We ran HSE06 on orthorhombic NiAlBO4 (Pnma, #62) and found that its magnetic moment per atom is 0.00 μB per atom.
We ran r²SCAN+rVV10 on the triclinic CdBr3Cl2 (021) surface (P-1, #2) (remark: perhaps lowered by a distortion) and found that its surface energy γ is 0.22 J/m².
Experimentally, SrCu2O2 (I41/amd) has a band gap of 3.2 eV (p-type). When SrCu2O2 (I41/amd) is calculated with r2SCAN, the calculated minimum direct band gap is 2.12 eV.
We ran r²SCAN+rVV10 on monoclinic ScCoNi3As4 (Pm, #6) and found that its ΔE_f is -0.50 eV per atom.
Measurements on ZnO (hexagonal (6mm), P63mc) find a density of 5.68 g/cm³ (single crystal). Measurements on ZnO (wurtzite, P63mc) find a cohesive energy of 3.76 eV per atom. When h-BN-type ZnO (P63/mmc) is calculated with r2SCAN, the crystallographic density D_x is 5.97 g cm⁻³ and the E_coh is 3.73 eV per atom.
When triclinic BiVTcO6 (P1, #1) is calculated with HSE06, the max. atomic moment is 1.48 μB and the J_s is 0.26 T.
We ran r2SCAN on trigonal ZrNbMn3Si (P-3m1, #164) and found that its max. atomic moment is 2.67 μB, its J_s is 0.24 T, its absolute DOS spin polarization at E_F is 10 % and its energy of the lowest non-ferromagnetic order relative to the ferromagnetic state is -71 meV per magnetic atom.
When orthorhombic Zr3C (Fddd, #70) is calculated with r2SCAN, the ΔE_f is -0.44 eV per atom.
We ran r2SCAN on trigonal Ge2IrO6 (P-3m1, #164) and found that its atomic volume is 11.6 Å³ per atom.
We ran r2SCAN on tetragonal Ni2PdCu2 (I4/mmm, #139) and found that its ΔE_f is 0.01 eV per atom.
We ran r²SCAN+rVV10 on monoclinic NiSi2Se5F (C2/m, #12) and found that its ΔE_f is -0.82 eV per atom.
When triclinic K9SrMo5TcO24 (P1, #1) is calculated with HSE06, the calculated minimum direct band gap is 4.11 eV, the crystallographic density D_x is 2.85 g cm⁻³ and the energy above the convex hull of competing phases is 12 meV per atom.
When orthorhombic yttrium monocarbide (Cmc21, #36) is calculated with r²SCAN+rVV10, the ΔE_f is -0.44 eV per atom.
We ran r2SCAN on orthorhombic CrNiSi (Cmcm, #63) and found that its G-modulus is 115 GPa and its Young's modulus is 282 GPa.
When Na2ZrI6 (P-31m) is calculated with r²SCAN+rVV10, the ΔE_f is -1.20 eV per atom.
We ran r²SCAN+U on LuMnO3 (P63cm) and found that its ΔE_f is -3.04 eV per atom.
We ran r²SCAN+U on the hexagonal MnHfO3 (0001) surface (P63cm, #185) (remark: may be polar) and found that its surface energy γ is 1.12 J/m².
When monoclinic BiNbSe4 (P2/c, #13) is calculated with r²SCAN+rVV10, the atomic volume is 23.8 Å³ per atom.
We ran r²SCAN+rVV10 on rhombohedral CaMgTe2 (R-3m, #166) and found that its atomic volume is 28.9 Å³ per atom.
When trigonal Sc2TiSnO6 (P-31c, #163) is calculated with r²SCAN+rVV10, the magnetic moment per atom is 0.00 μB per atom.
When Na4Mg4Pb3 (I-4m2) is calculated with r2SCAN, the crystallographic density D_x is 4.72 g cm⁻³, the E_coh is 1.97 eV per atom and the density of states at the Fermi level is 0.104 per eV per atom.
When tetragonal Cr(BF4)2 (P42/m, #84) is calculated with r²SCAN+U+rVV10, the crystallographic density D_x is 2.91 g cm⁻³ and the energy above the convex hull of competing phases is 105 meV per atom.
Experimentally, CdO (Fm-3m) has a mean surface energy of 0.5 J/m² (rough surface enthalpy from heat of dissolution of powder, heat of solution calorimetry). When the wurtzite cadmium monoxide (10-10) surface (P63mc, #186) is calculated with r2SCAN, the surface energy γ is 0.90 J/m².
We ran r²SCAN+rVV10 on CoTe (P63/mmc) and found that its calculated E_gap is 0.00 eV.
We ran PBEsol on Li2CuScN2 (P-4m2) and found that its magnetic moment per atom is 0.00 μB per atom.
When rhombohedral TaNb8Ge (R-3m, #166) is calculated with r2SCAN, the ΔE_f is -0.08 eV per atom.
When tetragonal CsFeO2 (P42/ncm, #138) is calculated with r²SCAN+U, the μ₀M (noncollinearity allowed) is 0.00 T and the E_FM − E_min (minimum over collinear and non-collinear orders) is 320 meV per magnetic atom.
When the orthorhombic Sr2HfS4 (111) surface (Pbam, #55) is calculated with r²SCAN+rVV10, the surface energy γ is 0.63 J/m².
We ran r²SCAN+rVV10 on LaYNiS5 (P4/nmm) and found that its max. atomic moment is 1.35 μB, its J_s is 0.00 T, its absolute DOS spin polarization at E_F is 0.00 % and its energy of the lowest non-ferromagnetic order relative to the ferromagnetic state is -209 meV per magnetic atom.
We ran r2SCAN on the (111) surface of BaLu2S4 (Pnma) and found that its surface energy γ is 0.85 J/m².
We ran r²SCAN+rVV10 on monoclinic Cu2SnO5 (P2/c, #13) and found that its ΔE_f is -0.83 eV per atom.
When Ca3Y2Sb4 (P-1) is calculated with r2SCAN, the atomic volume is 30.1 Å³ per atom.